{"formula": "SnSrS2", "sg": "Cm", "case": "(010) facet, film 11.7 angstroms in thickness", "xc": "MACE-MPA-0 (machine-learned potential)", "surface energy per unit area [J/m^2]": 0.18}
{"formula": "CuAu5", "sg": "P4/mmm", "case": "(110) facet, film 4.0 angstroms in thickness", "xc": "HSE06", "remark": "doubtful: it includes the strain energy of another functional's geometry", "surface energy per unit area [J/m^2]": 1.06}
{"formula": "MoV", "sg": "Pmmn", "case": "(100) facet, film 9.2 angstroms in thickness", "xc": "PET-OMat-S (machine-learned potential)", "surface energy per unit area [J/m^2]": 2.97}
{"formula": "CrW", "sg": "P4/nmm", "case": "(001) facet, film 18.0 angstroms in thickness", "xc": "PBEsol", "surface energy per unit area [J/m^2]": 4.13}
{"formula": "NiIr4", "sg": "R-3m", "case": "(10-11) facet, film 9.3 angstroms in thickness", "xc": "SCAN+rVV10", "remark": "doubtful: it includes the strain energy of another functional's geometry", "surface energy per unit area [J/m^2]": 3.43}
{"formula": "Ba5Mg4In4", "sg": "C2/m", "case": "(101) surface, 4.7 Å film", "xc": "PET-OMAD-S (machine-learned potential)", "surface energy per unit area [J/m^2]": 0.47}
{"formula": "CoIr", "sg": "P-3m1", "case": "(10-10) facet, film 9.2 angstroms in thickness", "xc": "HISS", "remark": "doubtful: it includes the strain energy of another functional's geometry", "surface energy per unit area [J/m^2]": 2.41}
{"formula": "PbPo", "sg": "Fm-3m", "case": "(110) facet, film 7.0 angstroms in thickness", "xc": "PBEsol", "surface energy per unit area [J/m^2]": 0.47}
{"formula": "Ag4AuPd", "sg": "C2/m", "case": "(100) facet, film 12.8 angstroms in thickness", "xc": "AM05", "remark": "doubtful: it includes the strain energy of another functional's geometry", "surface energy per unit area [J/m^2]": 1.28}
{"formula": "Fe2P2O7", "sg": "P21/c", "case": "(010) facet, film 9.8 angstroms in thickness", "xc": "GAM", "remark": "doubtful: it includes the strain energy of another functional's geometry", "surface energy per unit area [J/m^2]": 0.43}
{"formula": "MoVAs4", "sg": "Cm", "case": "(010) facet, film 9.8 angstroms in thickness", "xc": "PET-OMat-S (machine-learned potential)", "surface energy per unit area [J/m^2]": 1.32}
{"formula": "Bi2Ca3Sb", "sg": "P63/mcm", "case": "(10-10) facet, film 7.2 angstroms in thickness", "xc": "r2SCAN", "surface energy per unit area [J/m^2]": 0.62}
{"formula": "ScTe", "sg": "P4/nmm", "case": "(110) facet, film 5.6 angstroms in thickness", "xc": "BEEF-vdW", "remark": "doubtful: it includes the strain energy of another functional's geometry", "surface energy per unit area [J/m^2]": 0.29}
{"formula": "Cu2Au3", "sg": "I4/mmm", "case": "(110) facet, film 8.0 angstroms in thickness", "measured": "Cu0.4Au0.6 (alloy): mean surface energy = 0.91 J/m² (1123 K)", "xc": "r2SCAN", "surface energy per unit area [J/m^2]": 1.25}
{"formula": "ZnCd4SeTe4", "sg": "R3m", "case": "(11-20) facet, film 4.5 angstroms in thickness", "xc": "LDA", "remark": "doubtful: it includes the strain energy of another functional's geometry", "surface energy per unit area [J/m^2]": 0.34}
{"formula": "Rb4Au2O", "sg": "C2/m", "case": "(010) surface, 6.5 Å film", "xc": "SevenNet-l3i5 (machine-learned potential)", "surface energy per unit area [J/m^2]": 0.11}
{"formula": "Ag3Te", "sg": "I4/mmm", "case": "(100) surface, 8.5 Å film", "xc": "r2SCAN", "surface energy per unit area [J/m^2]": 0.50}
{"formula": "HfNiGe", "sg": "Pnma", "case": "(010) surface, 7.7 Å film", "xc": "LDA", "remark": "doubtful: it includes the strain energy of another functional's geometry", "surface energy per unit area [J/m^2]": 2.55}
{"formula": "AgRbO2", "sg": "Cmcm", "case": "(100) facet, film 9.3 angstroms in thickness", "xc": "r2SCAN+rVV10", "surface energy per unit area [J/m^2]": 0.29}
{"formula": "Ti2TaMo2", "sg": "R-3m", "case": "(0001) surface, 9.2 Å film", "xc": "LDA", "surface energy per unit area [J/m^2]": 2.61}
{"formula": "TiZrN2", "sg": "I41/amd", "case": "(001) facet, film 10.9 angstroms in thickness", "xc": "HSE06", "remark": "doubtful: it includes the strain energy of another functional's geometry", "surface energy per unit area [J/m^2]": 1.46}
{"formula": "Fe5Si", "sg": "P-3m1", "case": "(11-20) surface, 5.9 Å film", "xc": "PBEsol", "surface energy per unit area [J/m^2]": 2.74}
{"formula": "Cu6Pt", "sg": "I4/mmm", "case": "(101) facet, film 8.0 angstroms in thickness", "xc": "MEAM (force field)", "surface energy per unit area [J/m^2]": 1.53}
{"formula": "HgCs2F4", "sg": "I4/mmm", "case": "(001) facet, film 21.4 angstroms in thickness", "xc": "HSE06", "surface energy per unit area [J/m^2]": 0.13}